Computed values

compound  case  functional  remark  result
one adsorbed Co atom on an Ag(110) substrate  -  transition-state theory on r²SCAN+rVV10  this method missed its lab check on barriers; the adatom is metastable, as it's lower once it enters or rearranges the surface  rate per path of hopping in the easiest direction (25 °C) 1.2e+07 s⁻¹; rate per path of hopping in the easiest direction (100 °C) 1.4e+08 s⁻¹; rate per path of hopping in the easiest direction (250 °C) 2.3e+09 s⁻¹; rate per path of hopping in the easiest direction (400 °C) 1.1e+10 s⁻¹
AlH3(N(CH3)3) adsorbed on Al/Rh-terminated RhAl(110) precovered with 15.8 Rh per nm²  slab cell with a surface area of 1.01 nm²  rev-vdW-DF2  an adsorbed state may be short-lived; it may split as it lands  net Bader charge on the adsorbate 1.03 e; work function change on adsorption -2.40 eV; highest harmonic wavenumber of the adsorbate 3045 cm-1